Simulation summary

H3PO4-promoted Si–N hydrolysis of the silicon nitride model cluster Si(NH2)3-NHSi(NH2)3 in water, 3 further explicit waters, etchant at 1 mol/L, an alternative to the lowest path found, associative path / ωB97M-V/SMD//B3LYP-D4 (remark: this method missed its lab check; ωB97M-V's Si-N barriers are far below those from measured etch rates) / Δ‡G at 25 °C (greatest increase from the reactants or any preceding local minimum) 41.3 kJ mol⁻¹
Si–Sn bond cleavage in SiH2(OH)-SnH3 (a cluster model of SiGeSn) by HF2⁻ in aqueous solution, 3 further explicit waters, etchant at 1 mol/L, direct path with no adduct / LC-ωPBE-D3(BJ)/SMD//B3LYP-D4 (remark: this method missed its lab check) / Δ‡G at 25 °C (greatest increase from the reactants or any preceding local minimum) 61.3 kJ mol⁻¹ / lg(k/s⁻¹) per bond from Eyring theory at 25 °C and c(etchant) = 1 mol/L 2.0
HF-assisted hydrolysis of the Si–Si bond in the silicon cluster model SiH(SiH3)2-SiH3 in aqueous solution, 3 further explicit waters, etchant at 1 mol/L, direct path with no adduct / r²SCAN-D4/SMD//B3LYP-D4 (remark: this method missed its lab check) / Δ‡G at 25 °C (greatest increase from the reactants or any preceding local minimum) 147.7 kJ mol⁻¹ / lg(k/s⁻¹) per bond from Eyring theory at 25 °C and c(etchant) = 1 mol/L -13.1
the aqueous cleavage of the Si-Ge bond of SiH(GeH3)F-GeH3 (a cluster model of SiGe) by water, 3 further explicit waters, in pure water, associative path / LC-ωPBE-D3(BJ)/SMD//B3LYP-D4 (remark: this method missed its lab check; ωB97M-V's barriers for Ge and SiGe are far above those from measured etch rates) / Δ‡G at 25 °C (greatest increase from the reactants or any preceding local minimum) 88.6 kJ mol⁻¹ / log10 of the Eyring rate constant per bond (s⁻¹) in pure water at 25 °C -2.7
the aqueous cleavage of the Ga-O bond of Ga(OH)2(H2O)-OGa(OH)2(H2O) (a cluster model of Ga2O3) by water, 3 further explicit waters, in pure water, hydrolysis / ωB97M-V/SMD//B3LYP-D4 (remark: this method missed its lab check; the metal has fewer neighbors than in many solids, so may react far more easily than its film; the metal may hold too few waters; ωB97M-V's barriers on metals are below measured ones; forms with a further bridge, which can be much lower, were left out) / Δ‡G at 25 °C (greatest increase from the reactants or any preceding local minimum) 31.3 kJ mol⁻¹ / log10 of the Eyring rate constant per bond (s⁻¹) in pure water at 25 °C 7.3
the aqueous cleavage of the Si-H bond of Si(SiH3)(PH2)(OH)-H (a cluster model of silicon with phosphorus) by HF, 3 further explicit waters, etchant at 1 mol/L, an alternative to the lowest path found, associative path / PBE0-D3(BJ)/SMD//B3LYP-D4 (remark: this method missed its lab check; a structure keeps a stray imaginary mode) / Δ‡G at 25 °C (greatest increase from the reactants or any preceding local minimum) 65.0 kJ mol⁻¹
ethylenediamine-promoted hydrolytic cleavage of the Si–N bond of Si(OH)3-NHSiH3 (a cluster representing silicon nitride) in water, 3 further explicit waters, etchant at 1 mol/L, an alternative to the lowest path found, associative path / ωB97M-V/SMD//B3LYP-D4 (remark: this method missed its lab check; ωB97M-V's Si-N barriers are far below those from measured etch rates) / Δ‡G at 25 °C (greatest increase from the reactants or any preceding local minimum) 73.6 kJ mol⁻¹
H3PO4-assisted hydrolysis of the Si–Si bond in the silicon cluster model SiH2(SiH3)-SiH3 in aqueous solution, 3 further explicit waters, etchant at 1 mol/L, an alternative to the lowest path found, direct path with no adduct / PBE0-D3(BJ)/SMD//B3LYP-D4 (remark: this method missed its lab check) / Δ‡G at 25 °C (greatest increase from the reactants or any preceding local minimum) 153.6 kJ mol⁻¹
Si-Si bond scission by HF(aq) in Si(GeH3)2(OH)-SiH3 (a molecular model of SiGe), 3 further explicit waters, etchant at 1 mol/L, associative path / r²SCAN-D4/SMD//B3LYP-D4 (remark: this method missed its lab check) / Δ‡G at 25 °C (greatest increase from the reactants or any preceding local minimum) 97.3 kJ mol⁻¹ / lg(k/s⁻¹) per bond from Eyring theory at 25 °C and c(etchant) = 1 mol/L -4.3
the aqueous cleavage of the Si-O bond of Si(OH)3-OH by NH2OH (by its O), 3 further explicit waters, etchant at 1 mol/L, associative path / DLPNO-CCSD(T)/CBS//B3LYP-D4 plus ωB97M-V/SMD solvation (remark: this method missed its lab check) / Δ‡G at 25 °C (greatest increase from the reactants or any preceding local minimum) 78.6 kJ mol⁻¹ / lg(k/s⁻¹) per bond from Eyring theory at 25 °C and c(etchant) = 1 mol/L -1.0
acetic acid attack in water that cleaves the In–P bond of an In(OH)2(H2O)-PH2 cluster used to model InP, 3 further explicit waters, etchant at 1 mol/L, an alternative to the lowest path found, a path on which the metal first binds the new group / r²SCAN-D4/SMD//B3LYP-D4 (remark: this method missed its lab check; the metal has fewer neighbors than in many solids, so may react far more easily than its film; the metal may hold too few waters; ωB97M-V's barriers on metals are below measured ones) / Δ‡G at 25 °C (greatest increase from the reactants or any preceding local minimum) 91.0 kJ mol⁻¹
breaking of the Si–F bond in SiH3-F by aqueous OH⁻, 3 further explicit waters, etchant at 1 mol/L, associative path / ωB97M-V/SMD//B3LYP-D4 (remark: this method missed its lab check; rough, as its top isn't a saddle) / Δ‡G at 25 °C (greatest increase from the reactants or any preceding local minimum) 30.9 kJ mol⁻¹ / lg(k/s⁻¹) per bond from Eyring theory at 25 °C and c(etchant) = 1 mol/L 7.4
Si-O bond breaking by HF(aq) plus H3O⁺(aq) in SiO2 modeled as a SiF3-OSiF3 cluster, 3 further explicit waters, etchant at 1 mol/L, its parts already together, associative path / r²SCAN-D4/SMD//B3LYP-D4 (remark: this method missed its lab check; rough, as its top isn't a saddle) / Δ‡G at 25 °C (greatest increase from the reactants or any preceding local minimum) 32.3 kJ mol⁻¹ / lg(k/s⁻¹) per bond from Eyring theory at 25 °C and c(preassociated etchant) = 1 mol/L 7.1
the aqueous cleavage of the Ge-H bond of GeH(GeH3)2-H (a cluster model of germanium) by OH⁻, 3 further explicit waters, etchant at 1 mol/L, direct path with no adduct / PBE0-D3(BJ)/SMD//B3LYP-D4 (remark: this method missed its lab check; rough, as its top isn't a saddle; ωB97M-V's barriers for Ge and SiGe are far above those from measured etch rates) / Δ‡G at 25 °C (greatest increase from the reactants or any preceding local minimum) 125.1 kJ mol⁻¹ / lg(k/s⁻¹) per bond from Eyring theory at 25 °C and c(etchant) = 1 mol/L -9.1
aqueous-phase water attack that breaks the Si-N bond of the Si oxynitride model cluster Si(OSiH3)3-NHSiH3, 3 further explicit waters, in pure water, an alternative to the lowest path found, associative path / LC-ωPBE-D3(BJ)/SMD//B3LYP-D4 (remark: this method missed its lab check; ωB97M-V's Si-N barriers are far below those from measured etch rates) / Δ‡G at 25 °C (greatest increase from the reactants or any preceding local minimum) 83.4 kJ mol⁻¹
aqueous-phase scission of the Si-O linkage by HF with H3O⁺ in the Si(CH3)(OH)2-OH cluster representing a low-κ organosilicate dielectric, 3 further explicit waters, etchant at 1 mol/L, its parts already together, associative path / r²SCAN-D4/SMD//B3LYP-D4 (remark: this method missed its lab check) / Δ‡G at 25 °C (greatest increase from the reactants or any preceding local minimum) 59.3 kJ mol⁻¹ / lg(k/s⁻¹) per bond from Eyring theory at 25 °C and c(preassociated etchant) = 1 mol/L 2.4